Calculated properties

monoclinic Li3AcAsP (space group No. 12) was studied in PET-OMat-S (machine-learned potential), where its formation enthalpy equals -0.98 eV atom⁻¹.